DFT results

* SiGeF8 (C2/m, #12): PBE+D3 (remark: doubtful: it relaxed to a cell whose proportions differ from the given one's by over 8%) volume 12.9 Å³/atom
* CoPtNi2 (Pmmm, #47): DFT (PBEsol) volume 11.7 Å³/atom